We ran r²SCAN on FrMnBr3 (P63/mmc) (remark: not the ground state; doubtful) and found that its directionally averaged hole effective mass (harmonic mean) is 1.288 m₀.

We ran rev-vdW-DF2 on Ga2AlInSe2S2 (Cm) and found that its directionally averaged hole effective mass (harmonic mean) is 0.305 m₀.

When K3Au3As2 (R-3m) is calculated with LAK, the directionally averaged hole effective mass (harmonic mean) is 0.576 m₀.

When a free-standing 2D crystal of Bi2PoSe2 (R3m) (1 layer) is calculated with TASK, the directionally averaged hole effective mass (harmonic mean) is 0.489 m₀.

When a free-standing 2D crystal of ZnTe (R-3m) (1 layer) is calculated with rVV10, the directionally averaged hole effective mass (harmonic mean) is 0.221 m₀.

When B5PAs3Sb (R3m) is calculated with GGA-PBEsol, the directionally averaged hole effective mass (harmonic mean) is 0.291 m₀, the G_Hill is 120.3 GPa, the polycrystalline Young's modulus (Hill) is 278.5 GPa, the C11 is 305.4 GPa and the C12 is 54.98 GPa.

When Sr2Sn3O8 (C2/m) is calculated with r²SCAN+D3(BJ)-ATM, the directionally averaged hole effective mass (harmonic mean) is 4.636 m₀.

We ran r²SCAN on LaY3Lu4O12 (Pm) and found that its directionally averaged hole effective mass (harmonic mean) is 1.074 m₀ and its median energy of optical transitions is 9.207 eV.

We ran DFT-LDA on Zn5S2SeTe2 (Cm) (remark: doubtful) and found that its directionally averaged hole effective mass (harmonic mean) is 0.226 m₀.

We ran rMS-RPBEl on ScAg3P2O8 (C2/m) (remark: doubtful) and found that its directionally averaged hole effective mass (harmonic mean) is 4.808 m₀.

When Sr8Bi3SbO2 (Amm2) is calculated with PBEsol+D3(BJ), the directionally averaged hole effective mass (harmonic mean) is 0.189 m₀.

When Cs2CdPbO4 (P2/m) is calculated with r²SCAN, the directionally averaged hole effective mass (harmonic mean) is 1.404 m₀, the G_Hill is 34.98 GPa, the polycrystalline Young's modulus (Hill) is 91.48 GPa, the Poisson's ratio (Hill) is 0.308, the polycrystalline longitudinal sound velocity is 4.119 km s⁻¹ and the aggregate shear-wave velocity VS is 2.170 km s⁻¹.